## gas-phase dissociative ionization e⁻ + cyclopentanone → C5H7O⁺ (SMILES O=C1[CH]CCC1) (rearranged) + H + 2 e⁻
B2GP-PLYP-D3(BJ)//ωB97X-D3(BJ) results
remark: this method's mean absolute error is over its lab check's limit
thermochemical threshold Eth(0 K): 11.20 eV

## dissociative electron capture by gaseous B(GeH3)Cl2 to give B(GeH3)Cl + Cl⁻
CCSD(T)//ωB97X-D3(BJ) results
remark: not checked against measurements
thermochemical threshold Eth(0 K): 1.53 eV